| crystal | symmetry | functional | result |
|---|---|---|---|
| CGa2Ti6 | No. 189 | GAM | E_f -0.37 eV atom⁻¹ |
| CoPt3Ru2V2 | No. 69 | DFT-HSE06 | density of states within about 0.4 eV of the Fermi energy 0.513 states/eV per atom; highest phonon frequency at q = 0 for the cell used in the calculation 268.7 1/cm |